Simulation summary

## zirconium monoarsenide [R3m]
r2SCAN results
ε_2^inter(3 eV): 16
ε_2^inter(5 eV): 9.6

## Y4MgSe5 [I4/m]
r2SCAN results
real part of the dielectric function at 633 nm: -4.3
Im(ε) at 633 nm: 3.5

## Ba3FeO9Ru2 [P63mc]
r2SCAN+U results
g(E_F): 0.17 per eV per atom

## Cu4KSe3 [P4/mmm]
r2SCAN results
lightness (L*): 53
a* coordinate in CIELAB color space: -2
yellowness (b*): -2
colour coordinate C* (CIELAB): 3

## Pt8Cu2Sb [C2/m]
r2SCAN results
mean atoms-in-molecules (AIM) charge on Pt: -0.24 e
mean atoms-in-molecules (AIM) charge on Cu: 0.44 e
mean atoms-in-molecules (AIM) charge on Sb: 1.07 e

## CoI6Np [C2/m]
r2SCAN+U+rVV10 results
heat of formation: -0.79 eV atom⁻¹

## I6K2Se [I4/m]
r2SCAN+rVV10 results
EFG V_zz (K): -0.66 ×10²¹ V/m²
electric field gradient asymmetry η at the potassium nucleus: 0.00
K quadrupolar coupling constant C_Q (absolute value): 0.967 MHz
highest nuclear quadrupole resonance frequency of potassium: 0.484 MHz
EFG V_zz (Se): 3.52 ×10²¹ V/m²
electric field gradient asymmetry η at the selenium nucleus: 0.00

## C14 Be2Fe
r2SCAN results
remark: metallic, and in good metals electrons carry most of the heat
ratio of bulk to shear moduli (K/G): 0.98
longitudinal speed of sound: 8.75 km/s
transverse sound velocity: 5.75 km/s
average speed of sound: 6.30 km/s
T_Debye: 914 K
theoretical minimum κ_L: 2.7 W/(m·K)